Simulation summary

Q: What does LAK give for ordered Sn₀.₅Si₀.₅C (space group R3m, #160)?
A: The ΔEf is 0.4 eV/atom.

Task: estimate the SevenNet-0 (machine-learned potential) result for Mn6 N2 Na1 Zn1 (space group P4/mmm, #123).
Answer: ΔEf -0.1 eV/atom

Task: estimate the BLYP result for N3 Sc2 Y1 (space group P4/mmm, #123).
Answer: ΔEf -2.1 eV/atom

Task: estimate the MACE-MPA-0 (machine-learned potential) result for TiZr2WSi4 (space group Pmm2).
Answer: ΔEf -0.4 eV/atom

Q: What does DFT (PBE) give for Nb2 O8 Ti1 V1 (space group Pmmm, #47)?
A: The ΔEf is -2.6 eV/atom.

Task: estimate the BLYP result for C3 Nb2 Ta1 V1 (space group R3m, #160) (remark: doubtful: it includes the strain energy of another functional's geometry).
Answer: ΔEf -0.6 eV/atom

Q: What does MACE-MPA-0 (machine-learned potential) give for Ir1 Nb1 O8 Ru2 (space group Imm2, #44)?
A: The ΔEf is -1.5 eV/atom.

Task: estimate the r2SCAN meta-GGA result for Pb4S2SeTe (space group C2/m).
Answer: ΔEf -0.6 eV/atom

Q: What does PET-OMat-S (machine-learned potential) give for B1 Ge2 V1 (space group P3m1, #156)?
A: The ΔEf is 0.4 eV/atom.

Task: estimate the MACE-MPA-0 (machine-learned potential) result for Mg1 O4 Sn1 Zn2 (space group P3m1, #156).
Answer: ΔEf -1.7 eV/atom

Q: What does MACE-MPA-0 (machine-learned potential) give for 1T-titanium(IV) telluride (remark: doubtful: it includes the strain energy of another functional's geometry)?
A: The ΔEf is -0.7 eV/atom.
Experiment gives it a formation enthalpy of -50.9 kcal/mol.

Task: estimate the PBE+D3(BJ) result for B3 N2 P1 (space group Imm2, #44) (remark: doubtful: it includes the strain energy of another functional's geometry).
Answer: ΔEf -0.6 eV/atom